HSE06 on r2SCAN geometries predicts that a Zn atom (neighbours O at 1.89, 1.91, 1.93 and 2.08 Å; nearest metal Ga at 2.78 Å; 4.06 Å from the defect) at an O vacancy (charge +1; the missing O was bonded to 2 In and 1 Ga; nearest metals Ga at 1.8 Å, In at 2.0 Å, In at 2.5 Å, Ga at 3.5 Å and In at 3.5 Å) in InGaZnO4 (amorphous, quench rate = 270 K/ps) (remark: not checked against measurements; a learned potential made the glass; the isotropic part lacks core polarization; this form is never the stable one in HSE06) has a Fermi contact term a_iso for ⁶⁷Zn of 9.5 MHz, a principal ⁶⁷Zn HFCC (smallest in magnitude) of 8.8 MHz, a ⁶⁷Zn hyperfine principal value (intermediate in magnitude) of 8.9 MHz and a ⁶⁷Zn hyperfine principal value (largest in magnitude) of 10.8 MHz.

LAK on r2SCAN geometries gives a Zn atom (neighbours O at 1.90, 1.92, 2.07 and 2.11 Å; nearest metal In at 3.08 Å; 4.74 Å from the defect) at an O vacancy holding two H (charge +1; as two H on metals; the missing O was bonded to 1 In and 3 Zn; nearest metals Zn at 2.0 Å, Zn at 2.1 Å, In at 2.2 Å, Zn at 2.8 Å and Zn at 3.3 Å) in amorphous In-Ga-Zn oxide (In:Ga:Zn = 3:1:1) (remark: a learned potential made the glass; the structure isn't a minimum in HSE06; the isotropic part lacks core polarization; this form is never the stable one in HSE06) a Fermi contact term a_iso for ⁶⁷Zn of -9.3 MHz, a principal ⁶⁷Zn HFCC (smallest in magnitude) of -6.8 MHz, a ⁶⁷Zn hyperfine principal value (intermediate in magnitude) of -8.9 MHz and a ⁶⁷Zn hyperfine principal value (largest in magnitude) of -12.2 MHz.